Simulation summary

r2SCAN meta-GGA predicts that a boron dopant on a nitrogen site in monoclinic ordered Sc0.125Al0.875N (space group Cm, No. 8) (an ordered alloy, on the 2a site with 4 Al neighbours at a mean 1.94 Å) (remark: the spin is unsure) has a local magnetic moment on the B atom in charge state +3, within its PAW sphere of 0.26 Bohr magnetons, a local magnetic moment on the B atom in charge state +1, within its PAW sphere of 0.89 Bohr magnetons, a local magnetic moment on the B atom in charge state 0, within its PAW sphere of 0.59 Bohr magnetons and a local magnetic moment on the B atom in charge state -1, within its PAW sphere of 0.29 Bohr magnetons.